Computed values

Formula, Symmetry, Theory, Mean atomic volume [Å^3/atom]
cubic Mg2NH, "Fd-3m, No. 227", HSE06 hybrid DFT, 11.0
trigonal MoNbN2, "P-31m, No. 162", PET-MAD-S 1.6 (machine-learned potential), 10.4